| Crystal | Space group | Functional | Remark | Formation energy [eV/atom] |
|---|---|---|---|---|
| BaSr3Sn2S8 | C2 | r²SCAN | - | -1.66 |
| LiAu2BiCl6 | R-3 | r2SCAN+D4 | - | -0.91 |
| CsNaMg2Bi2 | P4mm | PET-OMat-S (machine-learned potential) | - | -0.41 |
| rhombohedral LiNbS3 | R3c | BLYP | doubtful: it includes the strain energy of another functional's geometry | -0.98 |
| monoclinic Hg3BiClI2 | Pm | r2SCAN+SOC | - | -0.38 |
| monoclinic ordered LiScS0.5Te1.5 | C2 | HSE | doubtful: it includes the strain energy of another functional's geometry | -1.33 |
| orthorhombic Ti3TaO7 | C222_1 | r²SCAN | doubtful | -2.96 |
| monoclinic ordered K0.5Rb0.5AlS2 | Pm | WC | - | -1.29 |